{"formula": "hafnium germanate", "sg": "I41/a, tetragonal", "case": "+2.4% biaxial strain in the (110) plane, other dimensions held", "xc": "PBEsol", "median optical transition energy E_med [eV]": 8.732, "ΔE vs. the undeformed cell [meV atom⁻¹]": 17.01, "average in-plane stress (tensile positive) [GPa]": 11.03}
{"formula": "Al1 B2 Ga2 N5", "sg": "Imm2, orthorhombic", "case": "+5.4% shear strain between [010] and [001]", "xc": "r²SCAN", "median optical transition energy E_med [eV]": 9.715, "ΔE vs. the undeformed cell [meV atom⁻¹]": 18.27, "shear stress [GPa]": 12.26}
{"formula": "AgInTe2", "sg": "Pca21", "xc": "evGW0@r²SCAN", "median optical transition energy E_med [eV]": 3.161}
{"formula": "chalcopyrite CdGeP2", "sg": "I-42d", "case": "+1.6% biaxial strain in the (110) plane", "xc": "r²SCAN", "median optical transition energy E_med [eV]": 3.955, "ΔE vs. the undeformed cell [meV atom⁻¹]": 4.969, "average in-plane stress (tensile positive) [GPa]": 2.247}
{"formula": "Cd1 S1 Se1 Zn1", "sg": "P63mc, hexagonal", "xc": "r²SCAN", "median optical transition energy E_med [eV]": 6.009}
{"formula": "Al3 As3 In1 P1", "sg": "Amm2, orthorhombic", "case": "+3% shear strain between [100] and [001]", "xc": "mTASK", "median optical transition energy E_med [eV]": 5.944}
{"formula": "Ca2ZrPbO6 (calcium zirconium lead oxide)", "sg": "P21/c, monoclinic", "xc": "HSE06", "median optical transition energy E_med [eV]": 9.078}
{"formula": "lead(II) titanate", "sg": "R-3c, rhombohedral", "xc": "TASK", "median optical transition energy E_med [eV]": 6.649}
{"formula": "SbOCl", "sg": "P4/nmm", "case": "on the lattice of SbOBr", "xc": "mTASK", "median optical transition energy E_med [eV]": 7.057}
{"formula": "As1 K2 O4 Y1", "sg": "P2/m, monoclinic", "xc": "HSE06+BSE", "median optical transition energy E_med [eV]": 6.004}
{"formula": "HfZrMo4O16 (hafnium zirconium molybdenum oxide)", "sg": "C2, monoclinic", "case": "+1% biaxial strain in the (001) plane", "xc": "r²SCAN", "median optical transition energy E_med [eV]": 6.994, "ΔE vs. the undeformed cell [meV atom⁻¹]": 1.335, "average in-plane stress (tensile positive) [GPa]": 1.929}
{"formula": "TaReTe4 (tantalum rhenium telluride)", "sg": "Pmmn, orthorhombic", "xc": "rev-vdW-DF2", "median optical transition energy E_med [eV]": 2.974}
{"formula": "calcium titanium sulfide", "sg": "Pm-3m, cubic", "xc": "TASK", "remark": "doubtful: so small a gap may close between the k-points", "median optical transition energy E_med [eV]": 2.452}
{"formula": "SiH4", "sg": "I-43m", "xc": "LDA", "median optical transition energy E_med [eV]": 7.070}
{"formula": "Mg2ZnCdO4 (magnesium zinc cadmium oxide)", "sg": "C2/m, monoclinic", "xc": "PBEsol", "median optical transition energy E_med [eV]": 8.245}
{"formula": "C40 moly disilicide", "case": "-0.5% uniaxial strain along [11-20]", "xc": "Hartree-Fock", "median optical transition energy E_med [eV]": 9.847}
{"formula": "Ge1 I2 Se1 Sr4", "sg": "P2/m, monoclinic", "xc": "r²SCAN+D3(BJ)", "median optical transition energy E_med [eV]": 3.337}
{"formula": "WO3", "sg": "P6322", "case": "on the lattice of TeO3", "xc": "r²SCAN", "median optical transition energy E_med [eV]": 4.660}
{"formula": "Ca1 Cl6 Cs1 Sb1", "sg": "P312, trigonal", "case": "+1% biaxial strain in the (0001) plane", "xc": "revTPSS", "median optical transition energy E_med [eV]": 7.451, "ΔE vs. the undeformed cell [meV atom⁻¹]": 0.560, "average in-plane stress (tensile positive) [GPa]": 0.258}
{"formula": "MgGa2HfO6 (magnesium gallium hafnium oxide)", "sg": "R3, rhombohedral", "xc": "r²SCAN", "median optical transition energy E_med [eV]": 10.33}
{"formula": "CSe2", "sg": "Cmce", "xc": "r²SCAN+rVV10", "median optical transition energy E_med [eV]": 3.567}
{"formula": "H1 La1 Se1", "sg": "P-6m2, hexagonal", "case": "on the lattice of LuSeH", "xc": "BEEF-vdW", "median optical transition energy E_med [eV]": 5.457}
{"formula": "Al4S2Se3Te", "sg": "Pm", "xc": "r²SCAN+D3(BJ)", "median optical transition energy E_med [eV]": 5.723}
{"formula": "CaSnO3", "sg": "P4/mbm", "xc": "PBEsol", "median optical transition energy E_med [eV]": 8.004}
{"formula": "As2 Ba1 Ge1 O8", "sg": "C2/m, monoclinic", "case": "-1.6% biaxial strain in the (001) plane", "xc": "PBEsol", "median optical transition energy E_med [eV]": 9.589, "ΔE vs. the undeformed cell [meV atom⁻¹]": 4.465, "average in-plane stress (tensile positive) [GPa]": -2.948}
{"formula": "Lu2O3", "sg": "Cmcm", "case": "-3% biaxial strain in the (010) plane", "xc": "r²SCAN", "median optical transition energy E_med [eV]": 9.696, "ΔE vs. the undeformed cell [meV atom⁻¹]": 26.88, "average in-plane stress (tensile positive) [GPa]": -11.13}
{"formula": "Lu2NbVO8 (lutetium niobium vanadium oxide)", "sg": "C2, monoclinic", "case": "at 4.5 GPa", "xc": "r²SCAN", "median optical transition energy E_med [eV]": 7.683}
{"formula": "WSBr4", "sg": "P-1", "xc": "r²SCAN+rVV10", "median optical transition energy E_med [eV]": 3.851}
{"formula": "cadmium metastannate", "sg": "R-3c, rhombohedral", "case": "+1% biaxial strain in the (0001) plane", "xc": "r²SCAN", "median optical transition energy E_med [eV]": 8.400, "ΔE vs. the undeformed cell [meV atom⁻¹]": 2.661, "average in-plane stress (tensile positive) [GPa]": 3.642}
{"formula": "ordered Sr0.25Ca0.75Po", "sg": "Pm-3m, cubic", "case": "+1.5% biaxial strain in the (110) plane", "xc": "LDA", "median optical transition energy E_med [eV]": 3.982}
{"formula": "ordered Hg0.75Cd0.25S", "sg": "P-43m, cubic", "case": "on the lattice of Pb3CdS4", "xc": "TASK", "median optical transition energy E_med [eV]": 2.782}
{"formula": "AuF3", "sg": "C2/m", "xc": "rev-vdW-DF2", "remark": "doubtful: it relaxed to a cell whose proportions differ from the given one's by over 8%", "median optical transition energy E_med [eV]": 5.579}